Crystal	Symmetry	Theory	Static relative permittivity
cubic CsNa$_2$P	Fm$\bar{3}$m, No. 225	r2SCAN+rVV10	25.7
tetragonal LaOI	P4/nmm, No. 129	r2SCAN+D4	11.9